DFT results

crystal & space group & theory & remark & electron effective mass [m_e] \\
\hline
AlInHg2Cl4 & Cm & DFT-PBEsol & doubtful & 0.61 \\
TiCaLi2O4 & I-42m & DFT-PBEsol & - & 5.32 \\
Pb2BaO3 & Imma & DFT-r2SCAN & doubtful & 0.98 \\
Sc2TaNbO8 & C2 & vdW-DF-cx & - & 2.32 \\
Ca2As3PN8 & P1 & DFT-r2SCAN & - & 0.46 \\
Ga4As2PSb & I-4 & DFT-r2SCAN & - & 0.07 \\
C6N6O3 & P63/m & DFT-r2SCAN & - & 2.68 \\
CdRb2F2Br2 & I4/mmm & DFT-r2SCAN & - & 0.44 \\